Calculated properties

With hybrid DFT (HSE06), we obtain for K3GaO3 in C2/m a net moment of 0.00 μB/atom. With hybrid DFT (HSE06), we obtain for Na2Si2O5 in Pbcn a net moment of 0.00 μB/atom. Calculations on Ta2CoAl8 in P4/mmm with DFT (r2SCAN) yield a net moment of 0.00 μB/atom. With DFT (r2SCAN), we obtain for Co7Ge3 in C2/m a net moment of 1.00 μB/atom.